Calculated properties

Task: estimate the PBEsol on HSE06 geometries result for an O vacancy complexed with substitutional W on the Hf site in ordered Hf₀.₅Zr₀.₅O₂ (Pc) (polar orthorhombic phase, Hf and Zr in alternate (001) planes, charge -1, spin 1/2, on the O site with 1 Hf and 2 Zr at a mean 2.11 Å, about C1 symmetry, nucleus: Zr with 7 O at 2.03 to 2.32 Å, 3.44 Å from the atom with the most spin) (remark: hardly checked against measurements for such a metal; this charge is never the stable one; the ground state is unsure; the isotropic part lacks core polarization).
Answer: b(⁹¹Zr) (axial hf coupling, A∥ = a + 2b) 0.43 MHz

Q: What does HSE06 give for F on O's site next to Y on Zr's site in monoclinic ZrO2 (P21/c) (charge -1, spin 1/2, on the O site with 3 Zr at a mean 2.09 Å, about C1 symmetry, nucleus: Zr with 7 O at 2.05 to 2.29 Å, 5.71 Å from the atom with the most spin) (remark: hardly checked against measurements for such a metal; the orbital term is left out, and may be large; the isotropic part lacks core polarization)?
A: The b(⁹¹Zr) (axial hf coupling, A∥ = a + 2b) is 0.45 MHz.